| crystal | symmetry | case | theory | volume [Å³ per atom] |
|---|---|---|---|---|
| trigonal CTiV | P3m1, #156 | 3 + 3 superlattice | GGA-PBEsol | 11.6 |
| tetragonal RaAuOF | P4/nmm, #129 | - | HSE12s | 18.3 |